Simulation summary

formula, space group, theory, remark, net moment [μB/atom]
rhombohedral TaSi2N4, R3m, r²SCAN, the magnetic order is undecided, 0.1